Simulation summary

compound & case & functional & remark & core-level O 1s binding-energy shift (relative to its element's mean in the defect-free film) [eV] \\
\hline
a-InGaZnO$_4$ model prepared by cooling at 3 K/ps & O atom (of a hydroxyl; neighbours Ga at 1.95 Å (which has 5 O), In at 2.14 Å (6 O); H at 0.982 Å; 0.98 Å from the defect) at interstitial H (charge +1; as a hydroxyl; nearest metals Ga at 2.3 Å, Ga at 2.7 Å, In at 2.8 Å, Zn at 2.9 Å and In at 3.0 Å) & HSE06 ΔSCF on r²SCAN geometries & a learned potential made the glass; includes a lasting rearrangement of the glass; without the cell's charged background, about 0.2 eV higher per unit of positive charge & 0.88 \\